Simulation summary

HSE06 on r²SCAN geometries gives a Zn atom (bonded to 4 O and 1 H; to 4 O without the defect; 1.70 Å from the defect) at an O vacancy holding one H (charge -1; as H on metal; the missing O was bonded to 4 Zn; nearest metals Zn at 1.5 Å, Zn at 1.7 Å, In at 2.1 Å, Zn at 2.7 Å and Zn at 3.3 Å) in amorphous In-Ga-Zn-O (In:Ga:Zn = 1:1:4) (remark: such values missed their lab check; a learned potential made the glass; it may ionize in a larger cell; metals trap two of the electrons, and in HSE06 such forms are almost never as stable as charge +1) a C_Q (e²qQ/h) of ⁶⁷Zn of 8.6 MHz.

LAK + Landauer transport gives the Ni-doped Σ9 (114)[1-10] symmetric tilt grain boundary in bcc Mo (substitutional solute on the Mo site, 4.75 atoms nm⁻²) (remark: the same calculation in r2SCAN missed its lab check on pure metals' clean boundaries) an excess specific resistance relative to the clean boundary of 0.161 fΩ m², an area-normalized resistance of 1.12 fΩ m², an average electron reflection coefficient of 57.0 % and a ballistic Landauer conductance per unit area of 0.5099 ×10¹⁵ S/m².

HSE gives hafnium replacing aluminum in alpha-Al2O3 in R-3c, no. 167 (energetically preferred configuration in each charge state) (remark: the supercell may bias an open shell's anisotropy; not checked against measurements) a formation energy sensitivity to equibiaxial tensile strain in the (001) plane for the defect with charge 0, ∂E_form/∂ε of -376 meV/% and a ∂E_form/∂ε for [100] uniaxial loading with free lateral relaxation, tensile strain positive, charge 0 of -132 meV/%.

LC-ωPBE-D3(BJ)/SMD//B3LYP-D4 with no outer waters and a literature proton hydration energy predicts that the dissociation of [TeO(OH)5]⁻ into [TeO2(OH)4]²⁻ and H⁺ in water (remark: the same calculation in ωB97M-V/SMD missed its lab check; the method's mean absolute error on like measurements is 4.1 log units) has an ionisation constant pKa at 25 °C of 17.3.

rev-vdW-DF2//r²SCAN+rVV10 predicts that the reaction 1/2 Br2(g) → Br(surface) on Br/Ge(100), coverage 4.7 Br nm⁻², adsorbed on the clean p(2×2) buckled-dimer reconstruction (1.28 nm² surface cell) (remark: r2SCAN+rVV10 missed its lab check on metals) has a coverage-averaged reaction energy, 0 → this coverage of -1.70 eV and a mean reaction energy between 3.1 nm⁻² and this coverage of -1.59 eV.

one-shot HSE06 on r²SCAN+rVV10 orbitals and geometries predicts that an unsupported (110) nanosheet comprising 8 cationic layers of orthorhombic Pca21-ZrO2 (polar axis along c, 1 NH3 adsorbed on each surface per 37 Å² cell) (remark: not checked against measurements; sensitive to the arrangement of H; the k-mesh can miss a band edge) has an ionisation energy I (mean of top and bottom faces) of 6.59 eV, an average electron affinity (EA) of the top and bottom surfaces of 1.23 eV and a calculated bandgap energy (counting any surface states) of 5.36 eV.

r²SCAN+rVV10 gives a free-standing (112) film of 8 cation layers cut from tetragonal (P42/nmc) HfO2 (indexed on a 3.6 × 3.6 × 5.2 Å cell, at -1.5% biaxial strain, bare) (remark: not checked against measurements; it may have no barrier to the lower form; only metastable) a layer-averaged cation Bader charge (cation layer 1 from the surface, mean of top and bottom) of 2.60 e, a layer-averaged cation Bader charge (cation layer 2 from the surface, mean of top and bottom) of 2.63 e, a layer-averaged cation Bader charge (cation layer 3 from the surface, mean of top and bottom) of 2.68 e and a layer-averaged cation Bader charge (cation layer 4 from the surface, mean of top and bottom) of 2.66 e.

transition-state theory with Eckart tunneling on r²SCAN-D4//ωB97X-D3(BJ) gives the gas-phase reaction Hf(CH3O)3Cp + HOSiH2OSiH2OH → Hf(OSiH2OSiH2OH)(CH3O)3 + CpH (second reactant: a molecular model of a pair of neighbouring silanols; surface modeled: silica) (remark: not checked against measurements; a proton relay through the neighboring OH wasn't searched, and can be far lower; another of the model's groups binds in the highest saddle, which may lie too low) a base-10 logarithm of the limiting high-pressure rate constant k∞ in cm³ molecule⁻¹ s⁻¹ at 100 °C of -14.3, a base-10 logarithm of the limiting high-pressure rate constant k∞ in cm³ molecule⁻¹ s⁻¹ at 200 °C of -14.9, a base-10 logarithm of the limiting high-pressure rate constant k∞ in cm³ molecule⁻¹ s⁻¹ at 300 °C of -15.3 and a base-10 logarithm of the limiting high-pressure rate constant k∞ in cm³ molecule⁻¹ s⁻¹ at 400 °C of -15.5.

harmonic transition-state theory on r²SCAN+rVV10//rev-vdW-DF2 gives the reaction SiBr3CH3* → SiBr3* + CH3* on Si-terminated tetragonal WSi2(112) (remark: the same calculation in rev-vdW-DF2 missed its lab check on barriers) a lg(k_fwd/s⁻¹) at 200 °C of -4.5, a lg(k_fwd/s⁻¹) at 300 °C of -1.4, a lg(k_fwd/s⁻¹) at 400 °C of 0.8, a log10 of the reverse reaction rate per site in s⁻¹ at unit coverages and 300 °C of -13.9 and a log10 of the reactive sticking probability at 300 °C of -13.9.

r²SCAN predicts that Ag on Sn's site in rutile SnO2 in P42/mnm (charge +1) has an avg. Bader charge (6 O sites, 2.0 Å from defect center) of -1.05 e, an avg. Bader charge (2 Sn sites, 3.2 Å from defect center) of 2.58 e, an avg. Bader charge (4 O sites, 3.6 Å from defect center) of -1.28 e, an avg. Bader charge (3 Sn sites, 3.7 Å from defect center) of 2.58 e and an avg. Bader charge (2 O sites, 4.6 Å from defect center) of -1.26 e.

transition-state theory on rev-vdW-DF2//r²SCAN+rVV10 predicts that the reaction O-H* + HfCpCl3 → O-Hf(C5H5)Cl2* + HCl (HfCpCl3 = trichloro(cyclopentadienyl)hafnium) on amorphous SiO2 film surface with an areal OH density of 4.1/nm² (cell footprint 1.45 nm², gas pressure set to 10 Pa) (remark: this method missed its lab check on sticking probabilities; a lower path may exist; one patch of a glass that a learned potential made; the slab has a lower form) has an Arrhenius activation energy at 250 °C, relative to the adsorbed state of 0.38 eV, a log10[k(250 °C)/s⁻¹] for the adsorbed precursor state reacting of 9.0, a log kb (base 10, backward reaction, s⁻¹) at 250 °C of 7.8 and a decadic logarithm of the reaction probability per incident molecule at 250 °C of -3.1.

B2GP-PLYP-D3(BJ)//ωB97X-D3(BJ) gives gas-phase negative ion formation via e⁻ + RuH2Cl2 → RuH2Cl + Cl⁻ (remark: not checked against measurements; a species has a lower, rearranged form) a thermochemical reaction threshold ΔE(0 K) of 0.27 eV.

r²SCAN gives an added O atom (bonded to 2 Hf at 2.04 to 2.09 Å and 1 Ti at 2.41 Å; 2.1 Å into the monoclinic HfO2(001) from the electrode's outer plane) at interstitial O (2.1 Å into the monoclinic HfO2(001) from the electrode's outer plane) in a stack of (001)-oriented monoclinic HfO2 between (001)-oriented Ti3AlC electrodes (remark: one small model of the interface; includes a wider rearrangement of the stack; the stack's own moments are left out) an O Bader charge (ground state) of -1.36 e and an electron gain on the core-hole atom in bands within about 1 eV of the Fermi level of 0.00.

ωB97M-V//ωB97X-D3(BJ) predicts that the gas-phase dissociative ionization e⁻ + Cu(OMe) → Cu⁺ + OCH3 + 2 e⁻ (remark: not checked against measurements) has a thermochemical reaction threshold ΔE(0 K) of 10.16 eV.

r²SCAN+rVV10 gives single Ca atom on a freestanding h-BN monolayer with a tetravacancy made by removing one nitrogen atom and its three nearest neighbours (initial adsorption site, periodic layer of 68 atoms per supercell) an ε_HOMO relative to E_vac on the atom's side of -5.95 eV and an E_LUMO vs. vacuum level on the side with the atom of -5.54 eV.

r²SCAN with semicore states predicts that an In atom (bonded to 6 O at 2.06 to 2.33 Å) in amorphous InGaZnO4 generated with a cooling rate of 3 K/ps (defect-free quenched configuration #4) (remark: such values missed their lab check, which had only other elements; a learned potential made the glass; the sign means little, as η is near 1) has a C_Q(¹¹⁵In) of -239 MHz.